Computed values

crystal  symmetry  case  functional  remark  result  experiment
In3P2As  Imm2, no. 44  -  GFN1-xTB (tight binding)  -  shear modulus (Hill average) 21.25 GPa; Young's modulus (Hill average) 57.23 GPa  -
dinickel germanide  P63/mmc, no. 194  at 4.5 GPa  GGA-PBEsol  -  volume 11 Å³ per atom  -
Ti2SiO6  C2, no. 5  ε = -3% along [001], all other strain components zero  GGA-PBE  doubtful  mean electron effective mass 1.84 electron masses  -
PdTe2  P-3m1  -  rev-vdW-DF2  -  density 8.106 g/cm³; mean distance to the nearest neighbour 2.726 Å; lattice constant a 4.070 Å; lattice constant c 5.163 Å; shortest distance from Pd to another atom 2.726 Å  density 8.29 g/cm³ (CdI2 type, polycrystal), a = 4.03, c = 5.12 Å (CdI2 type (C6))
CdNiTi  P-62m, no. 189  -  GGA-PBEsol  -  density 8.132 g/cm³; mean distance to the nearest neighbour 2.641 Å; lattice constant a 7.428 Å; lattice constant c 2.808 Å; mean distance from the Cd site to its 4 nearest neighbours 2.613 Å  -
Al2GaInN4  P-6m2, no. 187  at 4 GPa  GGA-PBEsol  -  hole mass (harmonic mean over directions) 0.589 m_e  -
ZrHf3O8  Amm2, no. 38  (100) biaxial strain, ε = +1.6%  optB86b-vdW  -  calculated band gap 4.4 eV  -
2H-tungsten diselenide  -  (0001) biaxial strain, ε = +1%  PBE+D3(BJ)  -  calculated smallest direct gap 1.446 eV  unstrained WSe2 (2H, P63/mmc): smallest direct gap 1.71 eV (77 K, A exciton transition energy, exciton binding not added)